Calculated properties

Crystal, System, Theory, Remark, Result
Si(001) with an overlayer of Si2N2O, "Si dangling bond (backed by three Si) with added F (charge 0; 0.3 Å into the Si from the interface; nearest its centre are F at 0.8 Å, Si at 0.8 Å and Si at 2.7 Å) in a stack", PBEsol on HSE06 geometries, atoms' shifts narrowly missed their lab check; one small model of the interface, initial-state Si 2p binding-energy shift caused by the defect (one atom 4.1 Å from the defect's centre) 0.04 eV; initial-state N 1s binding-energy shift caused by the defect (one atom 4.1 Å from the defect's centre) -0.04 eV; initial-state Si 2p binding-energy shift caused by the defect (one atom 4.2 Å from the defect's centre) 0.01 eV; initial-state Si 2p binding-energy shift caused by the defect (one atom 4.3 Å from the defect's centre) -0.08 eV
Si(001)/SiO2/HfO2 stack, "O vacancy (charge 0; 0.2 Å into the Si from the Si/SiO2 interface at the channel's lower face; nearest its centre are Si at 1.3 Å, Si at 1.3 Å and O at 2.3 Å) in a stack", PBEsol on HSE06 geometries, atoms' shifts narrowly missed their lab check; one small model of the interface, initial-state Si 2p binding-energy shift caused by the defect (one atom 3.6 Å from the defect's centre) -0.13 eV; initial-state O 1s binding-energy shift caused by the defect (one atom 3.9 Å from the defect's centre) 0.00 eV; initial-state Si 2p binding-energy shift caused by the defect (one atom 4.2 Å from the defect's centre) -0.01 eV